DFT results

With r2SCAN on HSE06 geometries, we obtain for Ca_Ga–Ca_Ga in wurtzite GaN (charge -1, spin 1/2, about Cs symmetry, nucleus: Ga with 4 N at 1.91 to 1.94 Å, 1.91 Å from the atom with the most spin, mean of 2 alike) (remark: the isotropic part lacks core polarization; in a test radical the isotropic part was over 25% off the all-electron value) an A_iso(⁶⁹Ga) of -97.9 MHz and a dipolar hyperfine coupling T(⁶⁹Ga) (A∥ = A_iso + 2T) of -1.96 MHz.

With r2SCAN on HSE06 geometries, we obtain for K_Ga in monoclinic Ga2O3 (charge -1, spin 1/2, on the Ga site with 6 O at a mean 2.00 Å, about C1 symmetry, nucleus: Ga with 6 O at 1.94 to 2.08 Å, 4.13 Å from the atom with the most spin) (remark: this charge is never the stable one; the isotropic part lacks core polarization; in a test radical the isotropic part was over 25% off the all-electron value) an A_iso(⁶⁹Ga) of -16.5 MHz and a dipolar hyperfine coupling T(⁶⁹Ga) (A∥ = A_iso + 2T) of 1.22 MHz.